Simulation summary

HSE06 ΔSCF on r2SCAN+rVV10 geometries run on amorphous Al2O3 with 7.2 F atoms/nm², surface Al atom (bonded to F, H and 4 O; 1.8 Å below the adsorbate-free surface's top heavy atom) beside intact adsorbed SiHMe3, θ = 0.90 nm⁻² (remark: its lab check passed, but had no case like this; one small patch, and a learned potential made the glass; the surface is metastable, as it has a lower form) finished: Al 2p3/2 core-level shift with respect to the substrate line = 0.47 eV